DFT results

HISS predicts that interstitial H near the interface of orthorhombic Hf0.5Zr0.5O2(100) on amorphous SiO2 (2.7 Å into the amorphous SiO2 from interface 2, bonded to 1 O at charge +1, bonded to 1 Si + 1 Zr at charge -1) (remark: one site in one model; a metastable level in HSE06; its depth differs with its charge; the same calculation in HSE06 missed its lab check) has a transition level above valence band of orthorhombic Hf0.5Zr0.5O2 (0/-1) of 3.02 eV.